With HSE06, we obtain for CdHg₂MgTe₄ (I4̄, #82) (remark: without LO-TO splitting) an ω_max(Γ) of 244 cm⁻¹.
With PBEsol, we obtain for TaNb₃Mo₂C₃ (P3m1, #156) (remark: without LO-TO splitting) an ω_max(Γ) of 658 cm⁻¹.